First-principles data

Ca11LaPd11ScF72 (P1, #1) by DFT-r2SCAN -> volume 14 Å³ per atom
Hf6O11(CO3) (P-1) by DFT-r2SCAN -> net magnetic moment 0.0 μB per atom
Ti4MoN4 (I4/m, #87) by DFT-r2SCAN -> bulk modulus 274 GPa
Ti2CuHg2 (I4/mmm, #139) by r²SCAN+rVV10 -> largest atomic moment 0.89 μB, magnetisation 0.32 T, size of the spin polarisation at Fermi level 26 %, lead of parallel spins over the best other order 6 meV per magnetic atom
Cs2Pr6MgBr20 (Fm-3m, #225) by r²SCAN+rVV10 -> formation energy -2.0 eV per atom
Gd2O3 (gadolinium oxide) (Cmce, #64) by DFT-HSE06 -> calculated band gap 5.5 eV [expt.: Gd2O3 (cubic, Ia-3): band gap = 5.4 eV]
LiY2CuSe4 (P21/c) by an optimally tuned hybrid with spin-orbit coupling -> calculated band gap 3.1 eV
YbAl2Se4 (Cccm) by r²SCAN+rVV10 -> formation energy -1.4 eV per atom
Ta6MoN7(10-10) surface (P31, #144) by DFT-r2SCAN -> surface energy 3.0 J/m²
Sr3Ru8O18 (C2/m) by DFT-r2SCAN -> density 5.70 g/cm³, energy above competing phases 89 meV/atom, cohesive energy 5.21 eV/atom, states at Fermi level 0.29 per eV per atom
Sm6Ni16Si7 (Fm-3m, #225) by DFT-r2SCAN -> density 8.23 g/cm³, energy above competing phases 70 meV/atom, states at Fermi level 0.70 per eV per atom
BaAl2Si2O8 (P21/c) by DFT-HSE06 -> calculated least direct gap 6.71 eV
Mo9O23F8 (Cm, #8) by r²SCAN+U+rVV10 -> bulk modulus 56 GPa
Ru3IrZnGa3(11-20) surface (R-3m, #166) by RPBE -> adsorption energy of H by RPBE -0.47 eV, adsorption energy of OH by RPBE 0.18 eV, adsorption energy of H less that of OH by RPBE -0.65 eV
BiCdO2I (P4mm, #99) by r²SCAN+D4 -> formation energy -1.2 eV per atom
NiSn4Te2(0001) surface (P-3m1, #164), spin polarization neglected by DFT-r2SCAN -> surface energy 0.1 J/m²
MgAlAsTe (Pca21, #29), Ge_As defect by the study of a defect (r²SCAN, against HSE06's band edges) -> defect's formation energy in mid-gap, under the growth that favours it 0.57 eV
Hf2GeAs3 (P-4m2, #115) by DFT-r2SCAN -> net magnetic moment 0.0 μB per atom
Tm3Pt3Ga8(0 1 0) surface (Immm, #71) by DFT-r2SCAN -> surface energy 1.4 J/m²
orthorhombic potassium thiocyanate by r²SCAN+rVV10 -> net magnetic moment 0.0 μB per atom
FeMoO4 (iron(II) molybdate) (P-43m, #215) by DFT-HSE06 -> volume 13 Å³ per atom
CaIr2Al2 (I4/mmm, #139) by DFT-r2SCAN -> shear modulus 44 GPa, Young's modulus 119 GPa
GaSiSe (R-3m, #166) by DFT-HSE06 -> calculated band gap 1.5 eV
Ba3C11O2 (C2/m, #12) by DFT-r2SCAN -> bulk modulus 82 GPa